First-principles data

* L12 Al3Li(111) with one adsorbed H atom per cell, 111 Å² surface cell: r2SCAN + Boltzmann transport (remark: this method missed its lab check on pure metals) non-specularity 1 − p of electron scattering (0 if specular) 0.689, excess resistivity × film thickness per surface, thick-film limit 9.97 μΩ cm nm, diffuse scattering cross section per defect 0.4 Å², excess ρ·t over the clean surface for a normalized defect density of 1 nm⁻² 0.05 μΩ cm nm
* amorphous Al2O3 on an amorphous InGaZn4O7 substrate, Al atom (bonded to 6 O at 1.83 to 2.03 Å; 2.1 Å into the amorphous Al2O3 from the interface) in a stack: r2SCAN ΔSCF on HSE06 geometries (remark: atoms' shifts narrowly missed their lab check; one small model of the interface; the frozen core made Al's shifts 12% off in test molecules) Al 2p BE shift (reference: mean peak position inside the amorphous Al2O3 film) 0.57 eV
* water impurity in amorphous InGaZnO4 (one extra H2O, in molecular form or as two OH groups), at a site beside a void where it rests at charge 0 as two hydroxyls, with O bonded to Ga at 1.96 Å, Zn at 2.12 Å, In at 2.40 Å, and O bonded to Ga at 1.98 Å, Zn at 1.99 Å, Fermi level at the conduction band minimum, against water vapour: HSE06 (remark: a learned potential made the glass; not checked against measurements, and a related check on crystals missed; without dispersion; one site in one model) energy required to form the defect in charge state 0 -0.79 eV
* Rh(111) (clean surface), Ta atom (bonded to 5 F, and to Rh of the surface) of intact adsorbed TaF5, coverage 1.01 × 10¹⁴ cm⁻²: RPBE ΔSCF on r2SCAN+rVV10 geometries (remark: its lab check passed, but had no case like this; its calibration, in a metal, may not carry over; less sure for a transition metal in a compound) E_B(Ta 4f7/2) (E_F = 0, calibrated to one experimental line) 25.74 eV
* amorphous In-Ga-Zn oxide (In:Ga:Zn = 1:3:2), O atom (bonded to 1 In and 2 Ga; 1.63 Å from the defect) at an O vacancy holding two H (charge +2; as one H on metal and a hydroxyl; the missing O was bonded to 2 In and 1 Ga; nearest metals Ga at 1.9 Å, In at 2.1 Å, In at 2.2 Å, Ga at 3.2 Å and Ga at 3.2 Å): HSE06 on r2SCAN geometries (remark: such values missed their lab check; a learned potential made the glass) C_Q(¹⁷O) 4.06 MHz
* CH3NH2 adsorbed on Si-terminated IrSi(011) (axes b < a < c): rev-vdW-DF2 change in zero-point energy upon adsorption 0.1 eV, q_ads (Bader) 0.00 e, change in work function due to adsorption of one adsorbate per 1.57 nm² -0.85 eV, wavenumber of the stiffest harmonic adsorbate mode 3363 cm-1
* reaction of adsorbed AlF with adsorbed H to form adsorbed Al and adsorbed HF on Al-terminated Al3Ti(110): optB88-vdW//rev-vdW-DF2 (remark: this method puts whole depositions too far uphill) reaction energy E_rxn, non-interacting separate adsorbates 1.79 eV
* Heusler Rh2CuSn (Fm-3m): LAK (remark: not checked against measurements) total Fermi surface area, summed over both spins 22.8 Å⁻², v_F (Fermi-surface average) 7.21 ×10⁵ m/s, DOS at E_F 0.394 states/(eV atom)
* Zn(acac) adsorbed on Ru(0001), acac: acetylacetonate: optB88-vdW//rev-vdW-DF2 (remark: the same calculation in rev-vdW-DF2 missed its lab check) energy of formation from Zn(s), CH4(g), H2O(g) and H2(g) 3.33 eV
* low-cristobalite SiO2(101) carrying 4.9 single silanol (≡Si–OH) sites per nm², etch step (*NH)(*O)2SiF + HF(g) + NH3(g) → (*NH)(*O)SiF2 + *OH + NH3(g) (HF breaking the Si-O back bond, with NH3 as the proton's relay; NH in place of one of the site's O neighbours), cell area 1.63 nm²: r2SCAN+rVV10 energy of the highest occupied state of the initial slab, referenced to vacuum -7.45 eV, vacuum-referenced lowest unoccupied eigenvalue of the slab prior to the step -1.46 eV, highest occupied energy level of the slab relative to vacuum after the reaction step and removal of any gaseous product -7.36 eV, E_LUMO of the reacted slab (E_vac = 0, any gas product removed) -1.51 eV
* half-Heusler LiInSn (F-43m), r2SCAN structure: LAK (remark: its Fermi surface is small, so slight doping could change this greatly) v_F (Fermi-surface average) 4.52 ×10⁵ m/s
* reaction AlH(CH3)2* → Al(CH3)2* + H* on Al-terminated θ-CuAl2(001) precovered with 2.2 acac per nm², 1.83 nm² cell, acac: acetylacetonate: harmonic transition-state theory on RPBE//rev-vdW-DF2 (remark: the surface itself rearranges; the layer rearranges into a lower form than its reference; the layer has a lower arrangement that the search missed; counts from the reactant's rearranged layer) log₁₀ of the forward rate constant k_f (s⁻¹) at 200 °C 8.0, log₁₀ of the forward rate constant k_f (s⁻¹) at 300 °C 8.9, log₁₀ of the forward rate constant k_f (s⁻¹) at 400 °C 9.6
* wurtzite ZnO (#186), N-for-O substitution, q = -1, defect density 1×10²⁰ cm⁻³, without phonon-carrier scattering, orientational average: r2SCAN + T-matrix and Boltzmann transport (remark: this method missed its lab check on dopants that give free carriers; the defect's scattering is probably a little low) κ_L (300 K, boundary MFP 20 nm) 10.6 W/m-K, κ_L (300 K, boundary MFP 100 nm) 21.0 W/m-K, κ_L (300 K, boundary MFP 1000 nm) 34.4 W/m-K
* gas-phase ligand exchange between IrF6 and Si2H6 to form IrHF5 and SiH3SiH2F: ωB97M-V//ωB97X-D3(BJ) (remark: not checked against measurements; strong spin-orbit coupling is left out) enthalpy change of the reaction at 298 K -133.3 kJ/mol, Gibbs free energy change for the reaction at 100 °C and 1 bar -151.1 kJ/mol, Gibbs free energy change for the reaction at 200 °C and 1 bar -155.3 kJ/mol, Gibbs free energy change for the reaction at 300 °C and 1 bar -159.3 kJ/mol, Gibbs free energy change for the reaction at 400 °C and 1 bar -163.2 kJ/mol
* gas-phase reaction GaCl2(OSiH3) → GaCl(OSiH3) + Cl: ωB97M(2)//PBE0-D3(BJ) (remark: not checked against measurements) ΔH_diss(298 K) of the bond 408.1 kJ/mol
* BCl3 + SiF2 → BCl2SiClF2 (insertion, gas phase): PBE0-D3(BJ)//ωB97X-D3(BJ) (remark: the same calculation in ωB97M-V missed its lab check on activation energies) H(TS) − H(separated reactants) at 298 K on the singlet (S = 0) surface 1.1 kJ/mol
* aqueous cleavage of the Si-O bond of Si(CH3)-O at a corner of the cage Si4O6, whose other corners bear H (a cluster model of a low-k organosilicate) by F⁻, microsolvated by 3 extra waters, 1 mol/L etchant, associative route: ωB97M-V/SMD//B3LYP-D4 (remark: this method missed its lab check) G(reactant complex) − G(separated reactants) at 25 °C 40.8 kJ/mol, first transition-state free energy referenced to the reactants at infinite separation (silicon–fluorine bond formation, 25 °C) 42.0 kJ/mol, G_rel of the intermediate (adduct, 25 °C, separated reactants as reference) 24.2 kJ/mol, ΔG(isolated reactants → transition state 2) for cleavage of the Si–O bond at 25 °C 34.8 kJ/mol, Gibbs free energy change from the separated reactants to the product complex at 25 °C -26.4 kJ/mol
* ferroelectric orthorhombic (Pca2_1) HfO2 with 4.69% uncompensated oxygen vacancies (per O site), Pbcm-mediated uniform switching, O displaced through the metal planes, Hf32O61 supercell, no external stress: r2SCAN+rVV10 (remark: not checked against measurements) polarisation switching barrier 131.8 meV per formula unit, energy difference between the reversed and initial states at fixed dopant positions 0.1 meV per formula unit, P_s along c (ΔP/2) 66.2 μC cm⁻²
* gaseous GaBr3(C2H4): PBE0-D3(BJ) molecular dipole moment 3.71 D, E(HOMO) -8.21 eV, calculated HOMO-LUMO energy gap 6.38 eV, zero-point vibrational energy 147.5 kJ/mol, S°(298 K) 442 J/(mol K), harmonic frequency of the strongest IR band 1044 cm-1
* bare W(110) slab, reaction AlCl3 → AlCl2* + Cl* at a full inhibitor layer of butanethiol (bound by BuSH → C4H9* + S* + ½ H2; 2.7 per nm²), less one molecule per cell,, surface cell area 1.48 nm²: rev-vdW-DF2//r2SCAN+rVV10 (remark: not checked against measurements; other bonds change too) adsorbed-product state energy with respect to the isolated reactants -2.70 eV
* reactant complex of the gas-phase reaction HfCpCl3 + Si(OCH3)(OSiH3)3 → Hf(OSi(OSiH3)3)CpCl2 + CH3Cl, singlet; second reactant: a molecular model of a methoxy group; surface modeled: silica: ωB97X-D3(BJ) length of the Hf–Cl bond that is cleaved in the reaction 2.48 Å, Hf–Cl Mayer BO (bond cleaved in the reaction) 0.92, length of the C–O bond that is cleaved in the reaction 1.44 Å, C–O Mayer BO (bond cleaved in the reaction) 0.83, r(Hf–O) for the bond made in the reaction 2.34 Å, Mayer bond order (MBO) of the Hf–O bond created during the reaction 0.27
* amorphous Ta2O5 with 4.7 OH per nm², reaction O-H* + HfCp2Cl2 → O-Hf(C5H5)2Cl* + HCl (HfCp2Cl2 = dichlorobis(cyclopentadienyl)hafnium), 1.27 nm² cell, gas at 10 Pa: transition-state theory on HSE06-D3(BJ)//r2SCAN+rVV10 (remark: not checked against measurements; one patch of a glass that a learned potential made; the slab has a lower form; with estimated vibrations) log10 k_des (k_des in s⁻¹) for the gaseous product at 250 °C 12.9
* monoclinic Ga2O3, complex formed by the Ga self-interstitial and a Mg-for-Ga substitution, charge +2, on the Ga site with 4 O at 1.84 to 1.87 Å and the Ga site with 6 O at 1.94 to 2.07 Å, atom: Ga with 4 O at 1.76 to 1.89 Å and 1 Mg at 2.55 Å, part of the defect: PBEsol ΔSCF on r2SCAN geometries (remark: such values missed their lab check, which had only other elements) Ga 2p binding energy minus its site-averaged value in the defect-free lattice 1.28 eV
* an adatom of Sb on free-standing monolayer 2H-WSe2: r2SCAN+rVV10 (remark: not checked against measurements) charge-neutral formation energy relative to the elemental solid of Sb 2.54 eV
* SiF2I2(ads) → SiFI2(ads) + F(ads) on NiSi(111) with mixed Ni/Si termination: rev-vdW-DF2 (remark: this method missed its lab check; only an estimate, as no saddle converged) activation energy from the adsorbed reactant 1.03 eV, E_TS − E(gas-phase reactant) 0.46 eV
* bare Si0.5Ge0.5(001)-2×1 surface, epitaxially strained to silicon (−2.0%), reaction C (adatom) + Si (top layer) → C (top layer) + Si (adatom) (an adatom's exchange into the top layer), 2.36 nm² supercell: transition-state theory on r2SCAN+rVV10 (remark: not checked against measurements; one random arrangement of the alloy) base-10 logarithm of the barrier-crossing rate constant in s⁻¹ at 400 °C 5.1, base-10 logarithm of the barrier-crossing rate constant in s⁻¹ at 600 °C 7.0, base-10 logarithm of the barrier-crossing rate constant in s⁻¹ at 800 °C 8.1, base-10 logarithm of the barrier-crossing rate constant in s⁻¹ at 1000 °C 8.9
* amorphous Si3N4 with 4.3 NH2 and 4.3 NH per nm², reaction Mo(CO)6 → Mo(CO)5* + CO at a full inhibitor layer of butanoic acid (bound by nPrCOOH + NH2* → C4H7O2* + NH3; 4.3 per nm²), less one molecule per cell,, 1.16 nm² cell, gas at 10 Pa: transition-state theory on optB88-vdW//r2SCAN+rVV10 (remark: not checked against measurements; an unconfirmed saddle; its edge-sharing tetrahedra may be unusually reactive; one patch of a glass that a learned potential made; the separated products may be too high; the slab has a lower form; with estimated vibrations) log10 of the site-normalised net rate (s⁻¹) at 150 °C, parallel reactions not considered -11.9, log10 of the site-normalised net rate (s⁻¹) at 250 °C, parallel reactions not considered -9.7, log10 of the site-normalised net rate (s⁻¹) at 350 °C, parallel reactions not considered -8.2
* monoclinic HfO2, F at an interstitial site, global-minimum configuration found for each charge state: DD-r2SCAN (remark: not checked against measurements) lowest principal value of the force dipole tensor at defect charge q = -1, Fermi level at the top of the valence band (positive when it dilates the crystal) 1.2 eV, intermediate principal value of the elastic dipole tensor (positive = expansive) for charge state -1, Fermi level at the VBM 4.4 eV, largest elastic dipole eigenvalue at charge -1, Fermi energy at the valence-band maximum (positive if the lattice expands) 7.7 eV
* clean Si(001)-(2×1) apart from the reaction site, reaction SiH2* → Si* + H2(g) (elimination from an adsorbed fragment; the group's H leaves with one of its own H atoms) bridging the two atoms of one dimer (Si and Si), 2.36 nm² supercell: transition-state theory on RPBE//r2SCAN+rVV10 (remark: not checked against measurements; a higher saddle may lie on the way) base-10 logarithm of the barrier-crossing rate constant in s⁻¹ at 400 °C 3.1, base-10 logarithm of the barrier-crossing rate constant in s⁻¹ at 600 °C 5.8, base-10 logarithm of the barrier-crossing rate constant in s⁻¹ at 800 °C 7.5, base-10 logarithm of the barrier-crossing rate constant in s⁻¹ at 1000 °C 8.6
* the aqueous cleavage of the Ge-Si bond of Ge(SiH3)(OH)2-SiH3 (a cluster model of SiGe) by F⁻, no further explicit waters, etchant at 1 mol/L, associative path: ωB97M-V/SMD//B3LYP-D4 (remark: this method missed its lab check; with so few waters the separated reactants lie too high, so the etchant seems too reactive; ωB97M-V's barriers for Ge and SiGe are far above those from measured etch rates) gas-phase electronic term ΔE‡_gas of the Gibbs energy of activation at 25 °C 101.6 kJ/mol, continuum solvation component of the Gibbs free energy barrier at 25 °C 0.9 kJ/mol, vibrational zero-point term in the activation Gibbs energy at T = 25 °C -18.4 kJ/mol, thermal enthalpy component of the free energy barrier at 25 °C -0.2 kJ/mol, −TΔS contribution to ΔG‡ at 25 °C -1.4 kJ/mol
* the gas-phase dissociation TiF(NH2) → TiF + NH2: PBE0-D3(BJ)//ωB97X-D3(BJ) (remark: not checked against measurements) 0 K bond dissociation energy 3.91 eV
* amorphous phase of In-Ga-Zn-O with 3:2:1 cation stoichiometry, In atom (neighbours O at 2.01, 2.14, 2.20 and 2.22 Å; H at 1.85 Å; nearest metal Ga at 2.86 Å; 1.85 Å from the defect) at an O vacancy holding one H (charge +1; as H on metal; the missing O was bonded to 3 In and 1 Ga; nearest metals In at 1.9 Å, In at 2.2 Å, In at 2.6 Å, Ga at 2.7 Å and In at 3.8 Å): HSE06 ΔSCF on r2SCAN geometries (remark: not checked against measurements; a learned potential made the glass; without the cell's charged background, about 0.2 eV higher per unit of positive charge) E_B(In 3d) − ⟨E_B(In 3d, defect-free film)⟩ 0.13 eV